Calculated properties

Compound, Case, Theory, Remark, Static relative permittivity εr (lowest principal value), Middle principal value of the diagonalised static permittivity tensor, Static dielectric constant εs (largest principal component)
a (001) superlattice of rutile TiO2 and HfO2, "7 and 1 cation planes in turn, stress-free, space group Pmna, the ideal rutile cell's axes a ≤ b, single domain at 0 K and fixed strain", DFT (LDA), the same calculation in r2SCAN+rVV10 missed its lab check; undoped rutile TiO2 comes out much too soft, 131, 160, 231
Sr3Ti2O7 in the Ruddlesden-Popper structure, "(001) film at +2% biaxial strain, space group Cmc21, the ideal Ruddlesden-Popper cell's axes a ≤ b, single domain at 0 K and fixed strain", DFT (PBEsol), "the same calculation in r2SCAN+rVV10 missed its lab check; functionals give different space groups; the cell is polar, so this may be a frozen ferroelectric's response", 24.3, 73.3, 117
rutile TiO2 with 1 Ge for Ti in 8 formula units, "(110) film clamped to the lattice of IrO2, space group Cm, the ideal rutile cell's axes a ≤ b, single domain at 0 K and fixed strain", DFT (LDA), "the same calculation in r2SCAN+rVV10 missed its lab check; for one orientation of the dopants; the cell is polar, so this may be a frozen ferroelectric's response; undoped rutile TiO2 comes out much too soft", 107, 131, 150
perovskite phase of AgNbO3, "fully relaxed, space group P21/c, pseudocubic a ≤ b ≤ c, single-domain response at constant strain, 0 K", DFT (LDA), the same calculation in r2SCAN+rVV10 missed its lab check, 39.5, 69.1, 95.4